cubic Fe2Rh6B (111) [Fm-3m], 17.9 Å film | GGA-PBEsol | work function 5.22 eV
BaPt2Zn4, (100) surface slab, about 8 Å thick (on the ordered crystal's own axes), with Ga for the outermost Zn | HSE | work function 3.85 eV
orthorhombic YTaN2 (010) [Pnma], 4.8 Å film | HSE | work function 3.42 eV
tetragonal Ir5Pt (110) [P4/mmm], 3.8 Å film | N12 | work function 5.45 eV
hexagonal Mg2Ni3P (10-10) [P6_3/mmc], 4.2 Å film | BEEF-vdW | work function 4.18 eV
monoclinic Sc6GeS5 (010) [C2/m], 16.5 Å film | HSE12s | work function 2.86 eV
tetragonal FePd2Ni5 (100) [I4/mmm], 7.3 Å film | r²SCAN | work function 4.75 eV
silver nickelate, (001) surface slab, about 7 Å thick (on the ordered crystal's own axes), with Au for the outermost Ag | HSE | work function 5.58 eV
monoclinic Y4CTe2 (001) [C2/m], 14.6 Å film | r²SCAN | work function 2.73 eV
orthorhombic CoNiSi (001) [Pnma], 10.5 Å film | DFT-LDA | work function 4.83 eV
HfZrZn4, (100) surface slab, about 8 Å thick ({11-20} on the underlying hexagonal axes) | r²SCAN | work function 4.53 eV
tetragonal V8Cr (100) [I4/mmm], 4.4 Å film | HSE03 | work function 3.79 eV
NiAs-type nickel polonide (10-10), 10.8 Å film | HSE12s | work function 4.46 eV
rhombohedral PtPdNi2 (11-20) [R3m], 5.3 Å film | GGA-PBEsol | work function 4.99 eV
tetragonal IrCu8 (110) [I4/mmm], 10.8 Å film | vdW-DF2 | work function 4.56 eV
hexagonal Hf4C2AsSe (11-20) [P-6m2], 5.1 Å film | r²SCAN | work function 3.74 eV